Simulation summary

At the r²SCAN+rVV10 level, F_S–V_S complex with both defects in the same S plane of free-standing monolayer 2H-MoS₂ (remark: such values missed their lab check) shows a (1+/0) defect level above the top of the valence band of 0.61 eV, a (1+/0) defect level below the bottom of the conduction band of 1.16 eV, an absolute (+1/0) transition level (vacuum level = 0) of -5.55 eV, a (0/1−) defect level above the top of the valence band of 1.70 eV, a (0/1−) defect level below the bottom of the conduction band of 0.07 eV and an absolute (0/-1) transition level (vacuum level = 0) of -4.46 eV. At the CCSD(T)//ωB97X-D3(BJ) level, the capture of a free electron by vapor-phase WO(OH)₂ with dissociation to WO(OH)⁻ + OH (remark: not checked against measurements; a ground state's spin is unsure) shows a thermochemical threshold at 0 K of 3.83 eV. At the r²SCAN+rVV10 level, the ligand transfer F* + SiCl3(CH3) → Cl* + SiFCl2(CH3), which hands Cl to a top Al atom (originally bonded to 6 F) on (011̄2) surface of α-AlF₃ at its hexacoordinate site (1.92 nm² slab cell) (remark: this method missed its lab check on barriers; a higher saddle may lie on the way; the barrier may be largely the molecule's release from another site; the saddle may be that of another motion) shows an intrinsic barrier from the adsorbed state of 0.67 eV, a relative energy of the transition state, with the separated reactants as zero of -0.19 eV, a barrier for the reverse step, starting from the adsorbed products of 1.27 eV and a maximum energy climb along the path through desorption, from any state to a later one of 1.29 eV. At the ωB97X-D3(BJ) level, the encounter complex of W(CO)₅ and CH₃OH en route to the oxidative-addition product WH(CH₃O)(CO)₅ in the gas phase (spin-zero state) shows an O–H distance (bond broken in the reaction) of 0.96 Å, a Mayer bond order (MBO) of the O–H bond cleaved during the reaction of 0.95, a tungsten–oxygen distance for the bond that the reaction forms of 2.33 Å, a Mayer bond index of the W-O bond that the reaction creates of 0.25, a tungsten–hydrogen distance for the bond that the reaction forms of 2.82 Å and a Mayer bond index of the W-H bond that the reaction creates of 0.00. At the transition-state theory on r²SCAN+rVV10 level, the reaction GeH4(g) + H* → GeH3* + H2(g) (exchange with a surface group; the molecule's Ge atom gives one of its own H atoms to the leaving group, and takes the surface's) at a surface Si atom on hydrogen-passivated silicon (001) 2×1 surface with one buried Ge atom just under the reaction site (in-plane supercell area 2.36 nm²) (remark: not checked against measurements; a lower path may exist) shows a log10 r (r in s⁻¹ per free site), from the gas phase at 1 Torr and 400 °C of -9.4, a log10 r (r in s⁻¹ per free site), from the gas phase at 1 Torr and 600 °C of -6.1, a log10 r (r in s⁻¹ per free site), from the gas phase at 1 Torr and 800 °C of -3.9 and a log10 r (r in s⁻¹ per free site), from the gas phase at 1 Torr and 1000 °C of -2.4. At the PBE0-D3(BJ)//ωB97X-D3(BJ) level, F atom loss from gaseous BF(OH₂) to form B(OH₂) (remark: not checked against measurements; the neutral has a lower form) shows a D_0 of 7.38 eV. At the RPBE//rev-vdW-DF2 level, the reaction MoOCl4* → MoCl4* + O* on Mo(110) precovered with 8.0 Cl per nm² (1.12 nm² cell) (remark: the layer rearranges into a higher form than its reference, and a lower one may exist; an adsorbed state may be short-lived; the reactant is unbound in this method, so this means little) shows an activation energy from the adsorbed reactant of 0.05 eV. At the r²SCAN+rVV10 level, Be-substituted m-phase HfO₂ (P21/c) with a Be cation fraction of 9.38% and a compensating O-vacancy fraction of 4.69% (zero stress, one Hf₂₉Be₃O₆₁ special quasirandom structure (SQS)) shows an average clamped static dielectric constant of 15.8, a lowest eigenvalue of the clamped static dielectric tensor of 13.9, an intermediate principal component of the static permittivity tensor (clamped) of 16.4 and a maximum principal value of the clamped static dielectric tensor (constant strain) of 17.2. According to rev-vdW-DF2 on r²SCAN+rVV10 geometries, one Na adatom on free-standing monolayer 1H-MoS₂ with a 21.8° pentagon-heptagon tilt boundary containing Mo-Mo bonds (remark: not checked against measurements) has a through-plane migration barrier across the sheet from the landing site of 4.71 eV. At the scalar-relativistic CCSD(T) level, an isolated pair of neutral Br and Mo atoms (lowest electronic state found, head-on collision, by centre-of-mass energy) (remark: not checked against measurements) shows a closest-approach distance at 1000 eV of 0.633 Å and a closest-approach distance at 3000 eV of 0.4563 Å. At the ωB97M(2)//PBE0-D3(BJ) level, the gas-phase reaction Hf(iPr)(NMe2)3 → HfH(NMe2)3 + propene (remark: not checked against measurements) shows a one-step activation enthalpy at 298 K of 136.8 kJ/mol. At the r²SCAN-D4//ωB97X-D3(BJ) level, Cl atom loss from gaseous SbHCl to form SbH (remark: not checked against measurements) shows a D_0 of 3.17 eV. According to r2SCAN meta-GGA, interstitially incorporated Co in amorphous Al₂O₃ (charge: +2, configurational average over supercells) (remark: a learned potential made the glass) has a Q_Bader(Co) at the initial minimum of the migration path of 1.32 e, a net spin moment at the initial site of the migration path of 3 μ_B, a shortest interatomic distance to Co in the initial state of migration of 1.94 Å and an E_strain of the glass (initial state of migration) of 2.46 eV. According to LAK on r²SCAN geometries, the metal atom (of those within 4 Å) whose 1s level changes most at interstitial H (charge +1) in In-Ga-O in the amorphous phase (In:Ga at. ratio 1:5) (remark: such values missed their lab check; a learned potential made the glass; some sites include a lasting rearrangement of the glass) has an arithmetic mean of the unsigned ⁷¹Ga quadrupole couplings C_Q (eQV_zz/h) at 7 such gallium sites of 19.9 MHz, a magnitude of the weakest ⁷¹Ga NMR quadrupolar coupling C_Q among 7 such Ga sites of 15.0 MHz, a magnitude of the strongest ⁷¹Ga NMR quadrupolar coupling C_Q among 7 such Ga sites of 25.1 MHz, a std. dev. (1σ) of abs(C_Q) for ⁷¹Ga over 7 sites where the atom is Ga of 3.6 MHz, a size of the quadrupole coupling C_Q of ⁷¹Ga (mean over the 4 sites where it's bonded to 4 O) of 19.9 MHz and a size of the quadrupole coupling C_Q of ⁷¹Ga (mean over the 3 sites where it's bonded to 5 O) of 19.9 MHz. According to scalar-relativistic Hartree-Fock, an isolated neutral Cr–Pd atom pair (lowest-energy spin-unrestricted solution found) (remark: unlike r2SCAN's) has a net unpaired electron count at an internuclear distance of 0.6 Å of 4 and a net unpaired electron count at an internuclear distance of 1.1 Å of 4. According to r2SCAN meta-GGA, a gallium antisite on the zinc site complexed with an oxygen interstitial (Ga_Zn–Oᵢ) in IGZO [P2/m] (cation-ordered structure, lowest-energy configuration for each charge state) (remark: the pair may not be bound; not checked against measurements) has a (1+/1−) defect level above the top of the valence band of 1.02 eV, a pressure coefficient of the energy separation from the VBM up to the (+1/-1) level of -13 meV/GPa and a d[E_C − ε(+1/-1)]/dP of 33 meV/GPa. At the ωB97M-V//ωB97X-D3(BJ) level, gaseous SiH2Br (name: bromosilyl radical) shows a Si 3p contribution to the orbital from which the electron is removed in vertical ionisation of 60 %, a Br 4p contribution to the orbital from which the electron is removed in vertical ionisation of 17 %, a Si 3s contribution to the orbital from which the electron is removed in vertical ionisation of 12 %, a H 1s contribution to the orbital from which the electron is removed in vertical ionisation of 7 % and a root-mean-square (RMS) radius of the orbital from which the electron is removed in vertical ionization of 1.7 Å. According to r²SCAN with HSE06 band edges, nickel in an interstitial position (Niᵢ) in hexagonal lanthanum oxide [P3̄m1] (remark: a lower state may be missing; the carriers may be the host's own; a charge may not be stable; a further charge may be stable) has a most positive stable charge state of 4 e. According to collision-limit rate theory on CCSD(T)//ωB97X-D3(BJ), the vapor-phase ligand metathesis of TiF₄ with AlH(CH₃)₂ giving TiHF₃ and Al(CH₃)₂F (remark: not checked against measurements; no saddle was found, and the real rate may be far lower) has an upper limit to log₁₀ k at 100 °C (high-pressure limit, k in cm³ molecule⁻¹ s⁻¹) of -9.5, an upper limit to log₁₀ k at 200 °C (high-pressure limit, k in cm³ molecule⁻¹ s⁻¹) of -9.4, an upper limit to log₁₀ k at 300 °C (high-pressure limit, k in cm³ molecule⁻¹ s⁻¹) of -9.4 and an upper limit to log₁₀ k at 400 °C (high-pressure limit, k in cm³ molecule⁻¹ s⁻¹) of -9.4. According to r2SCAN meta-GGA, an O atom (bonded to 1 In, 1 Ga and 2 Zn; 2.77 Å from the defect) at an O vacancy (charge +2; the missing O was bonded to 2 In and 1 Ga; nearest metals In at 2.2 Å, In at 2.5 Å, Ga at 3.0 Å, Ga at 3.1 Å and In at 3.3 Å) in amorphous phase of In-Ga-Zn-O with 3:1:2 cation stoichiometry (remark: not checked against measurements; a learned potential made the glass; includes a lasting rearrangement of the glass; without the cell's charged background, about 0.2 eV higher per unit of positive charge; with the core hole its sign may differ) has an O 1s BE shift (initial state only) vs. mean O BE of the defect-free film of 0.50 eV and an O 1s BE shift (initial state only, same atom, defective minus pristine) of -0.01 eV. At the r²SCAN+rVV10 level, one Sb atom on free-standing monolayer 1H-MoTe2 with O in place of one Te of the upper face (where it lands from above, in a periodic sheet of 63 atoms) shows a HOMO energy relative to the vacuum level on the atom's side of -5.14 eV and a lowest unoccupied eigenvalue aligned to the electrostatic vacuum potential on the atom's side of -4.03 eV. According to PBE0-D3(BJ)//ωB97X-D3(BJ), the gas-phase dissociative electron attachment e⁻ + SiHMe(OEt) → SiH(OEt)⁻ + CH3 (remark: not checked against measurements) has a thermochemical threshold at 0 K of 1.89 eV. According to r2SCAN meta-GGA, a Zn atom (bonded to 4 O; 3.99 Å from the defect) at an O vacancy (charge +2; the missing O was bonded to 1 Ga and 2 Zn; nearest metals Ga at 1.8 Å, Zn at 2.1 Å, Zn at 2.2 Å, Ga at 3.2 Å and Zn at 3.5 Å) in amorphous Ga-Zn oxide (Ga:Zn = 1:1) (remark: not checked against measurements; a learned potential made the glass; without the cell's charged background, about 0.2 eV higher per unit of positive charge; with the core hole its sign may differ) has a Zn 1s BE shift (initial state only) vs. mean Zn BE of the defect-free film of -0.13 eV and a Zn 1s BE shift (initial state only, same atom, defective minus pristine) of 0.21 eV. At the RPBE level, the jump of one host Ru atom into a neighboring Ru vacancy in RuAl [Pm-3m] (2.98 Å jump with fractional vector 1, 0, 0) (remark: not checked against measurements) shows an energy barrier E_b of 1.94 eV. According to rev-vdW-DF2, a single Ni adatom on bare θ-TaN(0001), ending in Ta (remark: the same calculation in r2SCAN+rVV10 missed its lab check on barriers) has a lowest-barrier direction's hop activation energy of 0.354 eV. According to r²SCAN+rVV10//rev-vdW-DF2, SiH₃SiH₂* → SiH₃* + SiH₂* on Ru(0001) (remark: not checked against measurements; an adsorbate has partly split) has an energy change of the surface reaction, each species adsorbed on its own of -0.16 eV. At the HSE06-D3(BJ)//r²SCAN+rVV10 level, the reaction aniline → NHPh* + H* (by N-H scission) on amorphous MoO₃ with an OH density of 4.1 nm⁻², as a model of native Mo oxide (in-plane cell area 1.46 nm²) (remark: r2SCAN+rVV10 missed its lab check on barriers; a spin crossing wasn't calculated; an electron probably moves on adsorption; its electronic state is in doubt; one patch of a glass that a learned potential made; the adsorbed molecule is an ion; the path was followed in a higher electronic state) shows a transition-state energy relative to the adsorbed state of 1.68 eV. According to harmonic transition-state theory on rev-vdW-DF2, MoCl₄* + SiI₃* → MoCl₃* + SiClI₃* on tetragonal MoSi₂(112) (Si termination) (remark: this method missed its lab check on barriers; an adsorbate has partly split; the surface itself rearranges; further bonds break past the saddle) has a log10 of the site-normalized backward rate constant in s⁻¹ at unit coverages, 300 °C of -6.8. At the LC-ωPBE-D3(BJ)/SMD//B3LYP-D4 level, the aqueous cleavage of the Si-O bond of Si(OH)3-OH by HF with HCl (3 further explicit waters, etchant at 1 mol/L, its parts already together, an alternative to the lowest path found, associative path) (remark: this method missed its lab check) shows a largest free energy barrier at 25 °C measured from the reactants or any preceding minimum of 67.2 kJ/mol. At the r2SCAN meta-GGA level, an O atom (bonded to 2 In and 1 Zn at 1.91 to 2.06 Å) in amorphous phase of In-Ga-Zn-O with 4:2:3 cation stoichiometry (quenched, defect-free, sample ID 3) (remark: such values missed their lab check; a learned potential made the glass) shows a ¹⁷O quadrupole coupling constant (C_Q) of 4.84 MHz and an EFG asymmetry parameter η of 0.56. At the r²SCAN+rVV10//rev-vdW-DF2 level, CH₃/NiSi₂(111) (Si-terminated) (remark: the same calculation in rev-vdW-DF2 missed its lab check on binding energies) shows a ΔG of adsorption at 200 °C and a pressure of 10 Pa, harmonic adsorbate model of -1.45 eV, a ΔG of adsorption at 300 °C and a pressure of 10 Pa, harmonic adsorbate model of -1.21 eV and a ΔG of adsorption at 400 °C and a pressure of 10 Pa, harmonic adsorbate model of -0.98 eV. At the ωB97M-V//r²SCAN+rVV10 level, the ligand transfer F* + SiCl2(CH3)2 → Cl* + SiFCl(CH3)2, which hands Cl to a top In atom (originally bonded to 3 O and 3 F) on fluorinated bixbyite In2O3(111), with 3.4 F per nm² (1.78 nm² cell) (remark: not checked against measurements) shows a pre-reaction adsorption energy, negative for a bound state of -0.50 eV, an energy of reaction between the separated reactants and the separated products of -0.88 eV, a reaction energy from the separated reactants to the adsorbed products, before desorption of -1.38 eV and a ΔE_des of the gaseous product of 0.50 eV.